Calculated properties

At the DFT-PBE level, L21 AlRu2Ti (remark: without LO-TO splitting) shows a highest Γ-point phonon frequency of 318 1/cm.